{"compound": "Ti2Ni-type Hf2Rh", "system": "Sc_Hf center (6-fold site), site fraction 1/16", "method": "LDA", "density of states within about 0.4 eV of the Fermi energy [states/eV per atom]": 0.941}
{"compound": "FrCrSe2", "space_group": "#166", "system": "(11-20) surface plane, 7.7 Å thin film", "method": "HSE06", "ionization potential [eV]": 3.7}